Calculated properties

Q: What does r2SCAN+rVV10 give for Cu2MnSnTe4 [I-42m] (T = 300 K)?
A: The median free path ℓ of the phonons that carry heat is 94 nm, the median group velocity v_g of the heat carriers is 1.7 km s⁻¹ and the median heat-carrier lifetime is 54 ps.